With r2SCAN, we obtain for an O vacancy with added NH near the interface of amorphous SiO2 on amorphous InGaZnO4 (model 2) (5.7 Å into the amorphous SiO2 from interface 1) (remark: one site in one model; this method missed its lab check) a N-H bond length (charge state 0) of 1.017 Å, a harmonic N-H stretch wavenumber (charge state 0) of 3492 cm-1, an anharmonic N-H stretch wavenumber (charge state 0) of 3352 cm-1, a harmonic N-D stretch wavenumber (charge state 0) of 2552 cm-1 and an anharmonic N-D stretch wavenumber (charge state 0) of 2476 cm-1.